Computed values

gaseous IrCl2(NH2)⁻, doublet, anion of: amidodichloroiridium; ωB97X-D3(BJ); zero-point energy 0.754 eV; lowest harmonic vibrational frequency 109 cm^-1; largest harmonic wavenumber 3650 cm^-1
gaseous CrI2⁻, sextet, anion of: chromium diiodide; ωB97X-D3(BJ); zero-point energy 0.032 eV
gaseous Mo(C4H6)(CO)4⁺, doublet, cation of: (butadiene)tetracarbonylmolybdenum; ωB97X-D3(BJ); zero-point energy 3.334 eV
gaseous MgCl(NCO), name: chloro(isocyanato)magnesium; ωB97X-D3(BJ); zero-point energy 0.404 eV; lowest harmonic vibrational frequency 46 cm^-1; largest harmonic wavenumber 2352 cm^-1
gaseous GaO(OH), name: hydroxooxogallium; ωB97X-D3(BJ); zero-point energy 0.422 eV
gaseous Hf(O)H2⁻, doublet, anion of: dihydridooxohafnium; ωB97X-D3(BJ); zero-point energy 0.319 eV
gaseous PH(NH2), name: amidohydridophosphorus; ωB97X-D3(BJ) (remark: a structure keeps a stray imaginary mode); zero-point energy 0.904 eV; largest harmonic wavenumber 3745 cm^-1
gaseous RuHCl2, name: dichlorohydridoruthenium; ωB97X-D3(BJ); zero-point energy 0.237 eV
gaseous IrO2Cl2⁺, singlet, cation of: dichlorodioxoiridium; ωB97X-D3(BJ); zero-point energy 0.257 eV; lowest harmonic vibrational frequency 151 cm^-1; largest harmonic wavenumber 1097 cm^-1
gaseous CoBr2⁻, triplet, anion of: cobalt dibromide; ωB97X-D3(BJ); zero-point energy 0.041 eV
gaseous MoCpCl2⁺, triplet, cation of: dichloro(cyclopentadienyl)molybdenum; ωB97X-D3(BJ); zero-point energy 2.416 eV
gaseous InCl2Br⁻, doublet, anion of: bromodichloroindium; ωB97X-D3(BJ); zero-point energy 0.065 eV